Computed values

Ge2SbS3 in P-1, no. 2, Te_Sb defect, 1 out of 6 by rVV10 -> substitution energy 0.55 eV
Au3CuIn, film, in (100) orientation,, around 8 Å in thickness, indices relative to the ordered structure's axes, outermost In exchanged for Sn by vdW-DF3-opt1 -> calculated band gap 0.00 eV
V2TaMoS8 in P-6m2, Sb substituting for S (site 4 of 4), 1 in 24 by r2SCAN+D3(BJ) -> substitution energy 2.65 eV
RuSn(110) slab in Pm-3m, no. 221, 13.6 Å thick film by HSE (remark: doubtful: the k-mesh, or the interpolation on it, may be too coarse) -> work function 4.78 eV
NaCuMnSe2 in Cm, no. 8, Va_Mn⁰ defect, 30-atom host supercell by HSE -> calculated widest gap near the Fermi level 1.800 eV, calculated gap between filled and empty levels 0.000 eV, net spin moment of the cell 5 μB, largest spin moment on one atom 4.327 μB
Y4ScAs5 in I4/m, no. 87, Ca_Sc defect, 1 out of 4 by r2SCAN+SOC -> density of states within about 0.4 eV of the Fermi level 0.129 states/eV per atom
NiBiSe, film, in (001) orientation,, around 9 angstroms thick, outermost bismuth swapped out for indium by BEEF-vdW -> calculated band gap 0.00 eV
PtIn2, (101) film, about 11 Å thick by r²SCAN -> work function 4.36 eV
V8Au in I4/mmm, (110) surface, 12.5 Å film by HISS (remark: doubtful: it includes the strain energy of another functional's geometry) -> surface energy 3.23 J/m²
Sr2Pt4Zn3Ga in C222, no. 21, Al_Zn defect (4-fold site), 1 out of 9 by GGA-PBEsol -> substitution energy -0.80 eV
Sr2Cu3Se2O2 in I4/mmm, neutral Se vacancy, 36-atom cell, from the pure elements by SG4 (remark: doubtful: it includes the strain energy of another functional's geometry) -> formation energy 2.96 eV
ErH3O3 in P63/m by HSE (remark: not the ground state) -> calculated band gap 5.61 eV
SrPdAg4 in F-43m, no. 216, Ag_Pd⁰ defect, 24-atom simulation cell, with respect to the elemental phases by PET-OMAD-S (machine-learned potential) -> formation energy 0.02 eV
PbSi2 in P3m1, no. 156, Va_Si⁰ defect (site 1 of 8), 36-atom host supercell by DFT-LDA -> density of states within about 0.4 eV of the Fermi level 0.227 states/eV per atom
M-YNbO4, Na_Nb defect, 1 out of 4 by GGA-PBEsol -> net spin moment of the cell 4 μB, largest spin moment on one atom 0.541 μB
TaRh2Ga in P4/mmm, no. 123 by GGA-PBEsol -> volume 14.4 Å³ per atom